Computed values

* CHF3 on fluorinated bixbyite Y2O3(111) (3.1 bridging F/nm²), molecular adsorbate, areal density 0.52 nm⁻²: r2SCAN+rVV10 energy cost of deforming the surface to its adsorbed geometry 0.04 eV, ΔE_def of the adsorbate 0.03 eV, interaction energy of the strained adsorbate and surface in the distortion/interaction analysis -0.73 eV, nonlocal vdW term of the adsorption energy -0.20 eV, ZPE change on adsorption 0.02 eV, highest harmonic vibrational frequency of the adsorbate 3147 cm^-1
* W(CO)6 on the bare In0.5Ga0.5As(110) surface, molecular adsorbate, areal density 0.69 nm⁻²: r2SCAN+rVV10 (remark: the alloy is an ordered stand-in) energy cost of deforming the surface to its adsorbed geometry 0.00 eV, ΔE_def of the adsorbate 0.02 eV, interaction energy of the strained adsorbate and surface in the distortion/interaction analysis -0.61 eV, nonlocal vdW term of the adsorption energy -0.37 eV
* RuCp2 adsorbed on bare amorphous HfO2, molecular adsorbate, areal density 0.84 nm⁻²: r2SCAN+rVV10 (remark: one small patch, and a learned potential made the glass) energy cost of deforming the surface to its adsorbed geometry 0.21 eV, ΔE_def of the adsorbate 0.05 eV, interaction energy of the strained adsorbate and surface in the distortion/interaction analysis -1.44 eV, nonlocal vdW term of the adsorption energy -0.48 eV
* SiH2Cl2 on the bare IrO2(110) surface, molecular adsorbate, areal density 0.83 nm⁻²: r2SCAN+rVV10 (remark: the thin slab distorts; at best metastable, as a reacted form is lower in r2SCAN+rVV10) energy cost of deforming the surface to its adsorbed geometry 0.15 eV, ΔE_def of the adsorbate 0.12 eV, interaction energy of the strained adsorbate and surface in the distortion/interaction analysis -2.32 eV, nonlocal vdW term of the adsorption energy -0.50 eV, ZPE change on adsorption 0.04 eV, highest harmonic vibrational frequency of the adsorbate 2374 cm^-1
* aniline adsorbed on Ge(111), with one Cl on each top Ge atom, molecular adsorbate, areal density 0.80 nm⁻²: r2SCAN+rVV10 energy cost of deforming the surface to its adsorbed geometry 0.01 eV, ΔE_def of the adsorbate 0.00 eV, interaction energy of the strained adsorbate and surface in the distortion/interaction analysis -0.42 eV, nonlocal vdW term of the adsorption energy -0.26 eV
* SiMe4 adsorbed on bare MgO(100), molecular adsorbate, areal density 0.71 nm⁻²: r2SCAN+rVV10 energy cost of deforming the surface to its adsorbed geometry 0.01 eV, ΔE_def of the adsorbate 0.01 eV, interaction energy of the strained adsorbate and surface in the distortion/interaction analysis -0.44 eV, nonlocal vdW term of the adsorption energy -0.25 eV
* Ti(OiPr)4 adsorbed on Si0.5Ge0.5(100), with OH on each dimer's Si and H on its Ge, on alternate sides of the row, molecular adsorbate, areal density 0.41 nm⁻²: r2SCAN+rVV10 (remark: one random arrangement of the alloy) energy cost of deforming the surface to its adsorbed geometry 0.16 eV, ΔE_def of the adsorbate 0.11 eV, interaction energy of the strained adsorbate and surface in the distortion/interaction analysis -1.57 eV, nonlocal vdW term of the adsorption energy -0.61 eV
* octafluorocyclobutane adsorbed on bare β-Si3N4(0001), molecular adsorbate, areal density 0.67 nm⁻²: r2SCAN+rVV10 (remark: the surface is metastable, as it has a lower form; at best metastable, as a reacted form is lower in r2SCAN+rVV10) energy cost of deforming the surface to its adsorbed geometry 0.06 eV, ΔE_def of the adsorbate 0.15 eV, interaction energy of the strained adsorbate and surface in the distortion/interaction analysis -0.87 eV, nonlocal vdW term of the adsorption energy -0.34 eV